amine-functionalized monoclinic HfO$_2$(001) bearing 3.8 bridging NH$_2$ and 3.8 bridging OH groups per square nanometer, reaction [C6H6N]* + HfCl4 → Cl* + [C6H6N]HfCl3 at a full inhibitor layer of aniline (bound by aniline + NH2* → C6H6N* + NH3; 3.8 per nm²), 1.06 nm² supercell, gas pressure 10 Pa; transition-state theory on r2SCAN+rVV10 (remark: not checked against measurements; in the adsorbed product the ligand only bridges to the surface; no saddle was found; the products lie above the transition state; the slab has a lower form; with estimated vibrations); common logarithm of the net per-site reaction rate in s⁻¹ at 150 °C, competition from other reactions ignored: -7.6; common logarithm of the net per-site reaction rate in s⁻¹ at 250 °C, competition from other reactions ignored: -5.2; common logarithm of the net per-site reaction rate in s⁻¹ at 350 °C, competition from other reactions ignored: -3.5
bare (100) face of TiN, reaction [C4H9S]* + Mo(CO)6 → [C4H9S]Mo(CO)5* + CO at a full inhibitor layer of butanethiol (bound by BuSH → C4H9S* + ½ H2; 5.6 per nm²), less one molecule per cell,, 1.78 nm² supercell, gas pressure 10 Pa; transition-state theory on rev-vdW-DF2//r2SCAN+rVV10 (remark: not checked against measurements; an unconfirmed saddle; the reference layer relaxed to a lower form; with estimated vibrations); Arrhenius activation energy of the surface reaction starting from the adsorbed state at 250 °C: 2.79 eV; common logarithm of the forward reaction rate coefficient (per second, from the adsorbed state) at 250 °C: -16.3; log10(k$_{rev}$/s⁻¹) at 250 °C: 3.8; log10 of the reaction probability at 250 °C: -30.8